formula; space group; system; theory; remark; result
wurtzite-type Al0.67Sc0.33N(0001) capacitor with N-terminated VN(111) electrodes at zero bias; -; 8 cation layers thick, ordered alloy with zigzag minority-cation chains, rock-salt VN strained to match the film, abrupt single-domain model, interface with the polarization pointing toward it; r2SCAN+rVV10; "not checked against measurements; an electrode reconstructed"; "film–electrode spacing, measured from the outermost cations to the first electrode plane 2.01 Å; buckling Δz of the first electrode plane 0.09 Å; net Bader charge on the half of the electrode adjacent to the interface -5.54 e/nm²; average Bader charge per N atom in the film's outermost N layer -2.20 e; maximum height of the film's N atoms above its outermost cation plane -0.53 Å"
baddeleyite-type hafnia; -; Fe_i migration, path: the lowest for long-range travel, charge +3; r2SCAN; "a change of spin could lower the barrier; a rival form or path lies close; the supercell may bias an open shell's anisotropy; a doubtful electronic state; it may have changed its form; not checked against measurements"; migration energy at +2% biaxial strain in the (001) plane 3.434 eV
bare (0001) face of ruthenium; -; "reaction AlMe2(OiPr) → AlMe(OiPr)* + Me* (AlMe2(OiPr) = isopropoxodimethylaluminium) at a full inhibitor layer of acetic acid (bound by AcOH → C2H3O2* + ½ H2; 7.6 per nm²), 1.57 nm² surface unit cell"; optB88-vdW//r2SCAN+rVV10; "not checked against measurements; from a constrained structure, not a true saddle"; "ΔE‡ relative to the separated reactants 3.51 eV; barrier height measured from the adsorbed state 4.55 eV"
diamond cubic silicon; -; defect pair of boron at a substitutional site and the vacancy, charge 0, Cs symmetry, atom: the defect's B, with 3 Si as neighbours; r2SCAN; -; "highest single-atom vibrational wavenumber with all other atoms frozen 628 cm⁻¹; ν̃_E (intermediate-stiffness axis, all other atoms fixed) 626 cm⁻¹; single-atom vibrational frequency in the softest direction with all other atoms frozen 362 cm⁻¹"
bixbyite In2O3; Ia-3; interstitial H next to interstitial O, charge 0, spin 1/2, about C1 symmetry, nucleus: In with 6 O at 2.17 to 2.24 Å, 2.64 Å from the atom with the most spin; PBEsol on HSE06 geometries; "this charge is never the stable one; the isotropic part lacks core polarization"; "indium-115 isotropic HFC constant -34.9 MHz; axial hyperfine parameter b for indium-115 (with A∥ = a + 2b) -1.34 MHz"
a-InGaZnO4 (low density, 5.53 g/cc); -; O atom (bonded to 1 In and 2 Ga at 1.83 to 2.12 Å), quenched sample no. 5, free of defects; HSE06 on r2SCAN geometries; "such values missed their lab check; a learned potential made the glass"; NQCC C_Q for ¹⁷O 3.35 MHz
adsorbate-free Mo (110) facet; -; "surface Mo atom (bonded to 10 Mo, and to Cl and Ti of the adsorbate; level with the adsorbate-free surface's top heavy atom; one of 4 alike) beside reacted TiCl4 (split into Cl2Ti (on Mo) and 2 × Cl (on Mo)), areal coverage of 0.89 per square nanometer"; r2SCAN ΔSCF on r2SCAN+rVV10 geometries; "its lab check passed, but had no case like this; other products may be lower"; "EB(Mo 3d5/2) (EF = 0, calibrated to one experimental line) 227.65 eV; binding energy offset of the molybdenum 3d5/2 photoemission peak from the substrate's own peak -0.25 eV; Mo 3d5/2 initial-state shift vs. the substrate line -0.19 eV; final-state contribution to the Mo 3d5/2 core-level shift relative to the substrate peak -0.06 eV"
gas-phase reaction Mo(OEt)5 → Mo(OEt)4 + OEt; -; -; ωB97M-V//PBE0-D3(BJ); not checked against measurements; "bond-breaking enthalpy at 298 K 290.6 kJ mol⁻¹; free energy change ΔG for the reaction at 298 K, 1 bar 227 kJ mol⁻¹; free energy change ΔG for the reaction at 500 K, 1 bar 183 kJ mol⁻¹; free energy change ΔG for the reaction at 700 K, 1 bar 139 kJ mol⁻¹"
amorphous oxide with a metal composition of In:Ga:Zn = 1:1:4; -; Zn atom (bonded to 4 O at 2.00 to 2.07 Å), quenched sample no. 1, free of defects; r2SCAN; "such values missed their lab check; a learned potential made the glass"; "⁶⁷Zn NMR quadrupolar coupling parameter C_Q 16.3 MHz; EFG asymmetry parameter η 0.74"
gas-phase reaction Sr(NEt2)2 → SrH(NEt2) + EtN=CHMe; -; -; ωB97M(2)//PBE0-D3(BJ); "not checked against measurements; the saddle lies below the separated products"; one-step activation enthalpy at 298 K 87.2 kJ mol⁻¹
gas-phase dissociative ionization e⁻ + Si(OMe)3(O2CH) → Si(OMe)3⁺ + O2CH + 2 e⁻; -; -; r2SCAN-D4//ωB97X-D3(BJ); not checked against measurements; thermochemical onset at 0 K 11.26 eV
otherwise bare Ge(001)-(2×1) strained +1.5% in plane; -; "reaction SiH2* → SiH* + H* (decomposition of an adsorbed fragment; the group's H moves to a surface Ge atom that is two bonds from its site) bridging the two atoms of one dimer (Ge and Ge), surface cell area 2.64 nm²"; rev-vdW-DF2//r2SCAN+rVV10; not checked against measurements; reaction energy 0.23 eV